hexagonal SiC [P63mc], N_Si at the Si core of the basal-plane 30° Shockley partial dislocation, 4H polytype, Burgers vector 1/3⟨1-100⟩, line along ⟨11-20⟩, glide plane (0001), core structure: glide set, with its core atoms paired along the line, one defect per 12.3 Å of line / r2SCAN (remark: this method missed its lab check in Si) / defect–dislocation interaction energy at EF = Eg/2 above the VBM, attraction counted as positive, charge 0 at the core and +1 in bulk 3.26 eV / defect–dislocation binding energy for q = +1, positive for attraction 2.92 eV / defect–dislocation binding energy for q = 0, positive for attraction 3.29 eV / defect–dislocation binding energy for q = -1, positive for attraction 3.45 eV